[r2SCAN] low-density a-InGaZnO4 (ρ = 5.24 g/cm³), Ga atom (bonded to 4 O; 3.26 Å from the defect) at interstitial H (charge -1; as a hydroxyl; nearest metals Ga at 2.6 Å, In at 2.7 Å, In at 2.7 Å, In at 2.9 Å and Zn at 3.0 Å) (remark: such values missed their lab check; a learned potential made the glass; metals trap two of the electrons, and in HSE06 such forms are almost never as stable as charge +1; includes a lasting rearrangement of the glass): ⁷¹Ga NMR quadrupolar coupling parameter C_Q = 13.2 MHz, EFG asymmetry parameter η = 0.72